CaZn2Sb2 (P-3m1), Cu substituting for Zn, 1 in 12 by DFT (PBE) → ΔE$_{sub}$ 0.39 eV
In$_{2}$Ga$_{3}$AlSb$_{6}$ (P3m1, No. 156), neutral gallium vacancy (VGa) (site 2 of 3), supercell size: 36 atoms by DFT-LDA (remark: doubtful) → net spin magnetic moment per cell 0.468 Bohr magnetons, largest atomic spin magnetic moment 0.084 Bohr magnetons
Cd$_{2}$AsI (R3m, No. 160) by MS2 (remark: doubtful: it includes the strain energy of another functional's geometry) → formation energy per atom -0.23 eV atom⁻¹
γ-NaFeO$_{2}$, iron-site manganese (MnFe), on 1 of 8 sublattice sites by r2SCAN meta-GGA → a-axis lattice constant 5.513 Å, length of lattice vector c 7.180 Å, ⟨d⟩ from the doped site to its 4 NNs 1.849 Å, relative change in volume per atom -0.582 %
InGaAlSb$_{3}$ (P3m1, No. 156), (11$\bar{2}$0) facet, slab thickness = 6.6 Å by DFT (PBEsol) (remark: doubtful) → work function Φ 4.72 eV
W3Ge2Si4 (I4/mmm), Al substituting for Ge, 25% Al by WC (remark: doubtful) → density of states within about 0.4 eV of the Fermi energy 0.226 states/eV per atom
CrFeB$_{4}$ (P$\bar{6}$m2, No. 187), iron-site nickel (NiFe), on 1 of 4 sublattice sites by RPBE → density of states within about 0.4 eV of the Fermi energy 0.455 states/eV per atom
HgIn (R-3m), neutral Hg vacancy, 32-atom cell by DFT (PBE) → density of states within about 0.4 eV of the Fermi energy 0.440 states/eV per atom
ZrTiGeSi$_{3}$ (C2, No. 5) by PET-MAD-S 1.6 (machine-learned potential) → G$_{VRH}$ 82.28 GPa, Hill Young's modulus E$_{H}$ 199.8 GPa
ordered ZnS$_{0.5}$Te$_{0.5}$ (R3m, No. 160), zinc-site copper (CuZn) (next to 3 S and 1 Te), on 1 of 14 sublattice sites by DFT (PBEsol) → a-axis lattice constant 3.996 Å, length of lattice vector c 20.04 Å, ⟨d⟩ from the doped site to its 4 NNs 2.406 Å, relative change in volume per atom -1.720 %
WMoSe2Te2 (Cm), sheet, 1 layer by HSE06@PBE → VBM depth below vacuum 5.02 eV
Cs4IBr3 (Im-3m) by DFT (PBE) → formation energy per atom -1.78 eV atom⁻¹
TiW$_{2}$ (C2/m, No. 12), (100) facet, slab thickness = 3.9 Å by EAM (force field) → surface energy 2.31 J m-2
AgPAsI (Pmm2, No. 25), (110) facet, slab thickness = 5.5 Å by r2SCAN meta-GGA → calculated E$_{g}$^dir 0.546 eV
zinc-blende CdSe (F-43m), (110) surface, 12.9 Å film by r2SCAN meta-GGA (remark: doubtful: it includes the strain energy of another functional's geometry) → surface energy 0.36 J m-2
Sr$_{2}$CuO$_{3}$ (Immm, No. 71), strontium-site yttrium (YSr), 10% Y doping by DFT (PBEsol) → density of states within about 0.4 eV of the Fermi energy 0.168 states/eV per atom
Ni$_{3}$In$_{2}$Bi$_{2}$ (C2/m, No. 12), (110) facet, slab thickness = 7.9 Å by DFT (PBEsol) → density of states within about 0.2 eV of the Fermi energy 0.607 states/eV per atom
chalcopyrite MgSiAs$_{2}$, (110) facet, slab thickness = 4.2 Å by r2SCAN meta-GGA (remark: doubtful: it includes the strain energy of another functional's geometry) → surface energy 0.64 J m-2
Zr2Sn2S4TeSe3, sheet by DFT (PBEsol) → average nearest-neighbor distance 2.614 Å, thickness between the outermost atoms 3.515 Å, a-axis lattice constant 7.319 Å, b 13.34 Å, average distance between Se and its 3 nearest neighbours 2.701 Å, average distance between Te and its 3 nearest neighbours 2.917 Å
LaTe$_{3}$, neutral tellurium vacancy (VTe) (4-fold site) in a sheet, supercell size: 32 atoms by rev-vdW-DF2 → work function Φ 5.50 eV
Zr$_{2}$S$_{2}$SeTe (Pm, No. 6) by PBE+D3(BJ) → lowest zone-center optical phonon frequency (negative if imaginary) 75.22 cm^-1
TiTaNbC3 (P-3m1) by DFT (PBE) → density of states within about 0.4 eV of the Fermi energy 0.315 states/eV per atom
W$_{2}$Mo$_{2}$Te$_{5}$Se$_{3}$, 2D sheet by vdW-DF-cx → calculated E$_{g}$ 1.35 eV
Sb2SSeTe (Pm, #6), ultrathin sheet, layer count 2 by PBE+D3(BJ) (remark: doubtful) → E$_{vac}$ − E$_{CBM}$ 4.43 eV